First-principles data

bare GaAs(110), surface As atom (bonded to H and 3 Ga; 0.4 Å below the adsorbate-free surface's top heavy atom) beside reacted HCl (split into Cl (on Ga) and H (on As)), coverage 0.74 per nm² by r2SCAN ΔSCF on r2SCAN+rVV10 geometries (remark: its lab check passed, but had no case like this; other products may be lower) -> XPS chemical shift of As 3d5/2 from the substrate component 0.83 eV, As 3d5/2 CLS in the initial-state approximation, relative to the substrate peak 0.49 eV, screening component of the substrate-referenced arsenic 3d5/2 binding-energy shift 0.34 eV